Calculated properties

* CHO (space group P-1, triclinic): r2SCAN+rVV10 ΔHf -0.77 eV atom⁻¹
* Ba7Br2Cl12 (space group P-6, hexagonal): r2SCAN+rVV10 ΔHf -2.94 eV atom⁻¹